First-principles data

r2SCAN+rVV10 predicts that HgCd2Te3 (mercury cadmium telluride) (P3m1) has a density ρ of 6.46 g/cc, a signed distance to the hull of all other phases (positive above) of 3 meV per atom and an E_coh per atom of 2.21 eV per atom.

DFT-PBEsol gives the Co-In compound CoIn2 (Fddd) a density ρ of 9.04 g/cc, a signed distance to the hull of all other phases (positive above) of 39 meV per atom and a D(E_F) of 0.76 per eV per atom. Experiment gives CoIn2 (Fddd) a density of 8.68 g/cm³ (CuMg2 type).